DFT results

We ran LDA on HfTi3Si2Ge2 in Pmmm (remark: doubtful: it includes the strain energy of another functional's geometry) and found that its ΔEf is -0.53 eV/atom.
We ran PBEsol on trigonal Ba2SrSn3O9 in P-3m1, #164 (remark: doubtful: it includes the strain energy of another functional's geometry) and found that its ΔEf is -2.18 eV/atom.